cubic yttrium oxide, N-Al pair (N(O)–Al(Y)), charge +2, spin 1/2, on the Y site with 6 O at a mean 2.28 Å, about C1 symmetry, nucleus: O with 1 Al at 1.81 Å and 3 Y at 2.30 to 2.45 Å, 2.73 Å from the atom with the most spin by r2SCAN on HSE06 geometries (remark: in a test radical the isotropic part was over 25% off the all-electron value) → Fermi contact hyperfine coupling a_iso of ¹⁷O -4.98 MHz, ¹⁷O dipolar hyperfine coupling T (A∥ = a_iso + 2T) -2.80 MHz
monoclinic zirconia, O-Ti pair (Oᵢ–Ti(Zr)), charge -1, spin 1/2, about C1 symmetry, nucleus: O with 3 Zr at 2.06 to 2.12 Å, 4.46 Å from the atom with the most spin by r2SCAN on HSE06 geometries (remark: this charge is never the stable one; in a test radical the isotropic part was over 25% off the all-electron value) → Fermi contact hyperfine coupling a_iso of ¹⁷O -6.92 MHz, ¹⁷O dipolar hyperfine coupling T (A∥ = a_iso + 2T) -3.94 MHz
the reaction Rh(CH2CHCHCH2)(Cp)* → Rh(CH2CHCHCH2)* + (Cp)* on Rh(111) precovered with 5.7 NH per nm², 1.57 nm² cell by harmonic transition-state theory on RPBE//rev-vdW-DF2 (remark: an adsorbate's ring lies on the surface, and has nearly left its metal; an adsorbed state may be short-lived; may be too fast, as any rise to the separated fragments isn't counted; the reactant is unbound in this method, so this means little) → log10 of the forward rate coefficient in s⁻¹ at 200 °C 12.4, log10 of the forward rate coefficient in s⁻¹ at 300 °C 12.5, log10 of the forward rate coefficient in s⁻¹ at 400 °C 12.6
β-silicon nitride, P-Mg pair (P(Si)–Mg(Si)), charge +1, spin 1, about C1 symmetry, nucleus: Si with 4 N at 1.72 to 1.74 Å, 1.74 Å from the atom with the most spin by DD-PBE0 on HSE06 geometries → Voronoi atomic spin population ρ 0.002 electrons